First-principles data

amorphous In-Ga-Zn oxide (In:Ga:Zn = 1:4:1), In atom (bonded to 6 O; 2.76 Å from the defect) at interstitial H (charge +1; as a hydroxyl; nearest metals Ga at 2.2 Å, Zn at 2.4 Å, Ga at 2.7 Å, In at 2.8 Å and In at 2.9 Å) / r²SCAN (remark: not checked against measurements; a learned potential made the glass; without the cell's charged background, about 0.2 eV higher per unit of positive charge; with the core hole its sign may differ) / initial-state In 1s core-level binding energy shift relative to the In average in the defect-free film -0.40 eV / initial-state contribution to the In 1s binding energy shift, referenced to the same atom with no defect present 0.14 eV
a-InZnO (In:Zn = 1:3), O atom (neighbours Zn at 2.06 Å (which has 3 O), In at 2.12 Å (5 O), In at 2.17 Å (5 O), In at 2.33 Å (6 O); 2.72 Å from the defect) at an O vacancy (charge 0; the missing O was bonded to 1 In and 3 Zn; nearest metals Zn at 1.6 Å, Zn at 1.8 Å, Zn at 1.8 Å, In at 2.6 Å and Zn at 3.1 Å) / LAK with a full core hole on r2SCAN geometries (remark: such values missed their lab check; a learned potential made the glass) / change in oxygen K-edge X-ray absorption onset energy from that of the same atom without the defect -0.40 eV / ΔE_centroid (O K-edge XAS, relative to the same atom without the defect) 0.01 eV
Ge at the symmetric [1-100] tilt grain boundary with (11-23) boundary plane in hcp Ru, substitutional at the most open Ru site, one solute per 0.83 nm² / r²SCAN (remark: this method missed its lab check) / segregation energy relative to a substitutional site in bulk Ru (negative = favorable segregation) -0.86 eV
atomic H adsorbed on Si-terminated TaSi2(10-12) precovered with 7.9 N per nm², 1.53 nm² cell / rev-vdW-DF2 (remark: this method missed its lab check on clean surfaces; the surface itself rearranges; the search may have missed a lower arrangement of the layer; may include a further rebuilding of the surface) / energy of formation from H2(g) -1.20 eV / adsorption energy penalty vs. the clean surface (positive = weaker binding) -0.84 eV